Computed values

formation of the TaCl₂⁺/I⁻ ion pair in electron collisions with free TaCl₂I molecules by PBE0-D3(BJ)//ωB97X-D3(BJ) (remark: not checked against measurements; a ground state's spin is unsure) -> thermochemical threshold Eth(0 K) 8.13 eV
rupture of the Ga–O linkage of Ga(OH)₂(H₂O)–OSi(OH)₃ (a molecular model of gallium silicate) on reaction with HCl in water, 3 extra explicit H2O, [preassociated etchant] = 1 M, via initial coordination of the entering group to the metal by PBE0-D3(BJ)/SMD//B3LYP-D4 (remark: this method missed its lab check; includes the metal's uptake of water; the metal may hold too few waters; forms with a further bridge, which can be much lower, were left out) -> relative Gibbs energy of the pre-reactive complex (25 °C, separated reactants as zero) -34.2 kJ mol⁻¹, Gibbs energy of activation Δ‡G for TS1 measured from the isolated reactants (formation of the Ga-Cl bond, 25 °C) -23.4 kJ mol⁻¹, free-energy difference at 25 °C (first intermediate, with the bond intact and a non-water entering group attached to the metal, minus separated reactants) -55.2 kJ mol⁻¹, ΔG(separated reactants → Int2) at 25 °C, with the bond still intact and a new ligand other than water on the metal -32.8 kJ mol⁻¹, G(TS3, Ga-O breaking) − ΣG(isolated reactants) at 25 °C -20.8 kJ mol⁻¹, Gibbs energy ΔG of the post-reactive complex relative to the reactants at infinite separation (25 °C) -45.3 kJ mol⁻¹
interstitial H in the Si₃N₄/Si(001) interface region, 0.2 Å on the Si side of interface 2, coordinated by 1 N at charge +1 and by 1 Si at charge -1 by HSE (remark: one site in one model; shallow levels aren't counted; its depth differs with its charge) -> thermodynamically stable charge state across the entire band gap of Si 1 e
cubic C (carbon) (Fd-3m), vacancy–vacancy complex (VC–VC), charge +1, spin 1/2, about Cs symmetry, nucleus: C with 3 C at 1.49 to 1.51 Å, with the most spin, mean of 2 alike by HSE (remark: may be spin-contaminated) -> ¹³C hyperfine A-tensor eigenvalue closest to zero 111 MHz, intermediate-magnitude principal value of the ¹³C hyperfine tensor 112 MHz, ¹³C hyperfine principal value Azz (largest in magnitude) 246 MHz, part of the ¹³C hyperfine constant a_iso due to core-electron spin polarization -51.0 MHz
AlN(0001), with NH2 on three in four of the top Al atoms and NH3 on the rest, MoOF4 adsorbed, 1.00 nm² cell by transition-state theory on r²SCAN+rVV10 (remark: not checked against measurements; includes a surface proton's move; the polar slab has an unscreened field) -> Arrhenius desorption activation energy of the intact molecule at 250 °C 1.06 eV, log10(ν_des / s⁻¹) for desorption of the intact molecule at 250 °C 18.5, decadic logarithm of the molecular desorption rate constant in s⁻¹ at 150 °C 5.9, decadic logarithm of the molecular desorption rate constant in s⁻¹ at 250 °C 8.3, decadic logarithm of the molecular desorption rate constant in s⁻¹ at 350 °C 10.0, decadic logarithm of the molecular desorption rate constant in s⁻¹ at 450 °C 11.1
transition state for N diffusion into Al/Ir-terminated IrAl(110), θ_N = 2.0 atoms/nm², between the lowest surface minimum and the lowest subsurface minimum at depth ≤ 2.15 Å by rev-vdW-DF2 -> N height above the topmost atoms of the clean surface -0.54 Å, distance from the nitrogen atom to its nearest aluminum neighbor 1.83 Å, distance from the nitrogen atom to its nearest iridium neighbor 2.04 Å, QTAIM charge of N -1.41 e
yttrium and gadolinium co-doped monoclinic Hf₀.₅Zr₀.₅O₂ (P21/c) on 3.12% and 3.12% of cation sites respectively, with 1.56% of O sites vacant for charge compensation, cell and ions relaxed to zero stress, single Hf₁₅Zr₁₅YGdO₆₃ SQS cell by r²SCAN+rVV10 -> mean Z* of Y 3.93 e, mean Z* of Hf 5.14 e, mean Z* of Zr 5.23 e, mean Z* of Gd 3.93 e, mean Z* of O -2.59 e
single hydrogen atom at an oxygen vacancy site in amorphous In-Ga-Zn oxide, cation ratio In:Ga:Zn = 4:2:3, no. of sampled sites that can trap electrons: 17, Fermi level position: CBM by HSE (remark: a learned potential made the glass; not checked against measurements) -> fraction of sites for which q = +1 is the stable charge state 100 %
amorphous 3:1:2 indium-gallium-zinc oxide, O atom (bonded to 3 In and 1 Ga at 1.87 to 2.49 Å), pristine structure from quench run 4 by r²SCAN (remark: such values missed their lab check; a learned potential made the glass) -> NQCC C_Q for ¹⁷O -3.23 MHz, electric-field-gradient (EFG) asymmetry η 0.34
the gas-phase ion-pair formation e⁻ + WH3 → WH2⁺ (rearranged) + H⁻ + e⁻ by PBE0-D3(BJ)//ωB97X-D3(BJ) (remark: not checked against measurements) -> thermochemical threshold Eth(0 K) 10.54 eV
aqueous conversion of [Ta(NO3)(OH)4(H2O)] (distorted octahedral, singlet, ligand bound by 1 O) to [Ta(NO3)(OH)4(H2O)] (pentagonal bipyramidal, singlet, ligand bound by 2 O), ligand, in any protonation state: nitrate by PBE0-D3(BJ)/SMD//B3LYP-D4 with no outer waters (remark: not checked against measurements) -> ΔG° at 25 °C 2.8 kJ mol⁻¹
the gas-phase reaction SiMe2Cl2 + HF → SiMeFCl2 + CH4 by r²SCAN-D4//PBE0-D3(BJ) -> molar enthalpy of reaction, Δ_rH_m, at 298 K -140.1 kJ mol⁻¹
bare Ir(111), Al atom (bonded to 2 Cl and C, and to 3 Ir of the surface) of intact adsorbed AlMeCl2, coverage 0.98 per nm² by r²SCAN ΔSCF on r²SCAN+rVV10 geometries (remark: not checked against measurements) -> core-level Al 2p3/2 binding-energy shift (relative to Al bonded to C and 2 Cl in gaseous AlMeCl2, after adding the adsorbate-free surface's work function) -2.44 eV, initial-state part of the Al 2p3/2 shift (relative to Al bonded to C and 2 Cl in gaseous AlMeCl2, after adding the adsorbate-free surface's work function) 0.47 eV, final-state (screening) part of the Al 2p3/2 shift (relative to Al bonded to C and 2 Cl in gaseous AlMeCl2, after adding the adsorbate-free surface's work function) -2.91 eV
amorphous Si3N4 with 4.3 NH2 and 4.3 NH per nm², reaction [C4H6O2]H* + RuO4 → [C4H6O2]ORuO2(OH)* at a full inhibitor layer of butanoic acid (bound by nPrCOOH + NH2* → C4H7O2* + NH3; 4.3 per nm²), less one molecule per cell,, 1.16 nm² cell, gas at 10 Pa by transition-state theory on r²SCAN+rVV10 (remark: not checked against measurements; its edge-sharing tetrahedra may be unusually reactive; one patch of a glass that a learned potential made; the slab has a lower form; with estimated vibrations) -> Arrhenius Ea of the reaction from the adsorbed state at 250 °C 1.00 eV, base-10 logarithm of the Arrhenius A factor for reaction from the adsorbed precursor state in s⁻¹ at 250 °C 12.3, log10(k/s⁻¹) from the adsorbed state at 250 °C 2.7, decadic logarithm of the reverse reaction rate constant, k in s⁻¹, at 250 °C -2.8, log10 of the reactive sticking probability at 250 °C -8.9
amorphous In-Ga-Zn oxide (In:Ga:Zn = 3:1:1), In atom (bonded to 5 O; 3.89 Å from the defect) at interstitial H (charge -1; as H on metal; nearest metals Ga at 1.6 Å, Ga at 2.1 Å, Ga at 3.1 Å, In at 3.2 Å and In at 3.2 Å) by r²SCAN (remark: such values missed their lab check, which had only other elements; a learned potential made the glass; usually not the lowest form at this charge) -> C_Q(¹¹⁵In) 178 MHz, electric-field-gradient (EFG) asymmetry η 0.57
adsorbed titanium cluster of 3 atoms on clean TiC(100), unreacted with the surface by GGA-PBEsol (remark: the same calculation in r2SCAN+rVV10 missed its lab check) -> energy of the heaped or upright form less the flat-lying form 3.07 eV